Calculated properties

Compound; Symmetry; Method; Specific heat at constant volume at 298 K [J g⁻¹ K⁻¹]
half-Heusler AsIrZr; -; r2SCAN meta-GGA; 0.197
Cl4Cs2I2Pd; I4/mmm; r2SCAN+rVV10; 0.280
NaC2O3N2H3; P21/m; r2SCAN meta-GGA; 1.06
gamma-B3BiO6; -; r2SCAN meta-GGA; 0.399
tetragonal FOY; -; r2SCAN meta-GGA; 0.499
AcAl3O7Sr; Cmm2; r2SCAN meta-GGA; 0.422
AuBa2P; Fm-3m; r2SCAN+rVV10; 0.194
CrO4Sb; Cmmm; r2SCAN+U; 0.443